According to HSE06@PBE, an isolated sheet of molybdenum(III) chloride (MoCl$_{3}$) (under an in-plane biaxial strain of +3.6%) (remark: doubtful) has an E$_{vac}$ − E$_{CBM}$ of 4.84 eV.

According to LDA, an isolated sheet of AsSbSTe$_{2}$ (under an in-plane biaxial strain of +0.8%) (remark: doubtful) has an E$_{vac}$ − E$_{CBM}$ of 5.21 eV.

At the LAK level, an isolated sheet of InGe$_{2}$SbS$_{5}$ (remark: doubtful) shows an E$_{vac}$ − E$_{CBM}$ of 5.01 eV.

At the PBE level, a sheet of InSbSTe2 (remark: doubtful) shows an E$_{vac}$ − E$_{CBM}$ of 5.59 eV.